HSEsol predicts that Ir$_2$Nb$_2$Mg(100) (P4/mbm) (11.5 Å thick film) has an electron work function of 4.11 eV.

DFT-HSE06 predicts that a (010)-oriented film of Ga$_2$Sr$_2$BaSi$_2$ (≈12-Å-thick layer with the outermost Ba substituted by Ca, indices in the ordered crystal's lattice basis) has an electron work function of 3.40 eV.

r²SCAN+D3(BJ)-ATM predicts that the (100) surface of Zr6PtPd (I4/mmm) (9.3 Å film) has an electron work function of 3.80 eV.

DFT-r2SCAN gives CuRhTi(110) (I4mm) (11.1 Å thick film) an electron work function of 4.46 eV.

DFT-PBEsol predicts that ZnCoRuTa(110) (F$\bar{4}$3m) (4.2 Å thick film) has an electron work function of 4.79 eV.

DFT-PBEsol predicts that W$_5$V$_4$(001) (C2/m) (19.5 Å thick film) has an electron work function of 3.70 eV.

rMS-RPBEl predicts that NbHf$_2$CN$_2$(110) (I4mm) (4.5 Å thick film) has an electron work function of 2.24 eV.

GAM predicts that a (001)-oriented film of InPd (thickness of about 10 Å, with substitution of the outermost In by Cd) has an electron work function of 4.22 eV.

DFT-r2SCAN predicts that In$_2$AsSb(100) (C2/m) (13.5 Å thick film) has an electron work function of 4.17 eV.

DFT-HSE06 gives a (11-20) film of TaCo2NiSi5 (about 8 Å thick (on the ordered crystal's own axes)) (remark: doubtful: this k-mesh is coarse for a metal) an electron work function of 4.82 eV.

MS-B86bl predicts that the (100) surface of La2Rh2In (P4/mbm) (11.4 Å film) has an electron work function of 2.26 eV.

MVS gives BiAu$_2$Pd$_2$(100) (P4/mbm) (14.5 Å thick film) an electron work function of 4.65 eV.